Calculated properties

formula & symmetry & case & method & remark & result & observed \\
\hline
Ti2HfVO8 & Pm & - & PBE & doubtful: the gap is so narrow that the bands may be inverted & hole mass (harmonic mean over directions) 4.886 m_e & - \\
InBiPCl & R3m & - & PBE+D3(BJ) & without LO-TO splitting & highest zone-center phonon 252 cm⁻¹ & - \\
Si4GeSn3 & R3m & neutral Si-on-Ge antisite, 32-atom cell, from the pure elements & RPBE & doubtful: it includes the strain energy of another functional's geometry & formation energy 0.04 eV & - \\
(010)-oriented Cd2 Hg1 S1 Te2 surface & Imm2 & thickness t = 6.7 Å & r2SCAN & - & mean distance to the nearest neighbour 2.667 Å; distance between the film's outermost nuclei 5.177 Å; shortest distance between two atoms 2.504 Å & - \\
(010)-oriented S3 Ta1 Tl1 surface & Pnma & thickness t = 3.5 Å & HSE06@PBE & - & ionization energy 6.91 eV & - \\
(11-20)-oriented w-BN surface & - & thickness t = 7.6 Å & HSE06@PBE & - & electron affinity 2.07 eV & BN (cubic, F-43m): electron affinity -0.3 eV \\
InLiO & P4/mmm & neutral In vacancy, 24-atom cell, from the pure elements & PBE & doubtful: it includes the strain energy of another functional's geometry & formation energy 0.64 eV & - \\
As1 Ga2 P1 & P3m1 & neutral arsenic self-interstitial, 36-site supercell, all Δμ = 0 relative to the elemental phases & PBEsol & - & formation energy 3.05 eV & - \\